[MACE-MPA-0 (machine-learned potential)] Si3GeSn2 (space group Imm2, orthorhombic), biaxially strained by -1% in the (001) plane: mean atomic volume = 25.0 Å³ per atom
[DFT-PBEsol] SnSi2Ge3 (space group P3m1, trigonal), biaxially strained by -0.5% in the (0001) plane: electronic density of states near the Fermi level (within about 0.2 eV) = 0.074 states/eV per atom, E(ε) − E(0) = 0.689 meV atom⁻¹, mean in-plane normal stress in the tension-positive convention = -0.784 GPa
[rVV10] TaWSSe3 (space group P3m1, trigonal), -3.6% equibiaxial strain in (11-20), other strain components zero: electronic density of states near the Fermi level (within about 0.2 eV) = 0.424 states/eV per atom, E(ε) − E(0) = 24.85 meV atom⁻¹, mean in-plane normal stress in the tension-positive convention = -5.683 GPa
[rev-vdW-DF2] CdI2-type HfSe2, biaxially strained by +1.5% in the (0001) plane: mean atomic volume = 25.4 Å³ per atom
[DFT-PBEsol] SrZrZn4Sb4 (space group P2/m, monoclinic), biaxially strained by +1.5% in the (001) plane: electronic density of states near the Fermi level (within about 0.2 eV) = 0.475 states/eV per atom
[WC] HfZrCN (space group P4/mmm, tetragonal): calculated E_gap = 0.00 eV
[DFT (r2SCAN)] Nb2C (space group P-3m1, trigonal), biaxially strained by +1% in the (0001) plane (remark: without LO-TO splitting): ω_max(Γ) = 600 1/cm
[DFT-PBEsol] corundum-type Ga2O3, biaxially strained by +0.8% in the (0001) plane: harmonic mean of the directional hole effective masses = 1.436 m_e, E(ε) − E(0) = 1.656 meV atom⁻¹, mean in-plane normal stress in the tension-positive convention = 3.638 GPa
[PET-OMat-S (machine-learned potential)] Zn2Sb (space group P4/nmm, tetragonal): mean atomic volume = 19.8 Å³ per atom
[PBE+D3(BJ)] WSSe (space group P-6m2), -1% biaxial strain in the (0001) plane: out-of-plane strain normal to (0001) = 0.345 %
[DFT-PBEsol] Sr2BN2Cl (space group R-3m): enthalpy of formation = -1.54 eV/atom
[PET-OMat-S (machine-learned potential)] Mo3CrN4 (space group P2/m), +2% biaxial strain in the (001) plane: E(ε) − E(0) = 11.80 meV atom⁻¹, mean in-plane normal stress in the tension-positive convention = 9.326 GPa